DFT results

The (0 1 0) facet of InGaPSb [Cm] (10.6 Å thick film) was studied in PBEsol+D3, where its calculated E$_g$^dir equals 0.876 eV.
Within DFT (r2SCAN), the (010) surface of Be2CdSe3 [Fdd2] (5.8 Å film) is found to have a calculated E$_g$^dir of 2.718 eV.
LiCaAs [P4/nmm] was studied in hybrid DFT (HSE06), where its calculated E$_g$^dir equals 1.793 eV and its reciprocal of the direction-averaged inverse hole effective mass equals 0.330 m_e.
Within HSE06+D3, a sheet of NaAlP$_2$Se$_6$ [C2] (3-layer stack) is found to have a calculated E$_g$^dir of 3.102 eV.
The (0 0 1) facet of ScIrO$_4$ [P2$_1$/c] (3.5 Å thick film) was studied in DFT (r2SCAN), where its calculated E$_g$^dir equals 0.708 eV.
Within DFT (LDA), the (1 0 0) facet of Cs$_2$GeF$_2$Cl$_4$ [I4/mmm] (10.5 Å thick film) is found to have a calculated E$_g$^dir of 2.962 eV.
Within r2SCAN+SOC, a sheet of ZrSnS$_4$ [Pmn2$_1$] (1 layer thick) is found to have a calculated E$_g$^dir of 1.247 eV.
The (1 0 0) facet of beta-AgAlO$_2$ (13.4 Å thick film) was studied in hybrid DFT (HSE06), where its calculated E$_g$^dir equals 2.395 eV.
Within DFT (PBEsol), the (11-20) facet of Ga$_4$NP$_2$As [P3m1] (9.3 Å thick film) (remark: doubtful: the cells may differ in a second way, such as a distortion that only some of them made, so their differences needn't come from the stated change) is found to have a calculated E$_g$^dir of 1.017 eV.
Mo$_5$S$_6$Se$_4$ [Cm] was studied in HISS, where its calculated E$_g$^dir equals 2.065 eV and its reciprocal of the direction-averaged inverse hole effective mass equals 0.717 m_e.
A sheet of Pb2GeBr6 [P-31m] (4 layers) was studied in hybrid DFT (HSE06), where its calculated E$_g$^dir equals 3.032 eV and its reciprocal of the direction-averaged inverse hole effective mass equals 1.653 m_e.
Within DFT (LDA), a sheet of TiSn3S7Se [Pm] (2 layers) (remark: doubtful: the gap is so narrow that the bands may be crossed or inverted) is found to have a calculated E$_g$^dir of 0.670 eV.
The (1 1 0) facet of AgBO$_2$ [I-42d] (8.2 Å thick film) was studied in DFT (PBEsol), where its calculated E$_g$^dir equals 1.492 eV.
Within WC, the (110) surface of B2NP [Pmc21] (10.0 Å film) is found to have a calculated E$_g$^dir of 1.315 eV.
The (100) surface of Tl2PtCl5Br [I4mm] (6.9 Å film) was studied in hybrid DFT (HSE06), where its calculated E$_g$^dir equals 3.044 eV.
Within GW (G₀W₀@r2SCAN), Ca2SnTe3 [P-3m1] is found to have a calculated E$_g$^dir of 1.902 eV.